{"formula": "Ga₄BiAs₃", "sg": "Amm2, no. 38", "xc": "r²SCAN+rVV10", "volume-normalised absorption cross-section of a small spherical particle in water over 400–700 nm [μm²/μm³]": 7.1, "volume-normalised absorption cross-section of a small spherical particle in water over 700–1350 nm [μm²/μm³]": 1.3}
{"formula": "Sr3Mg4Si4", "sg": "Immm", "xc": "r²SCAN", "E_f [eV per atom]": -0.42}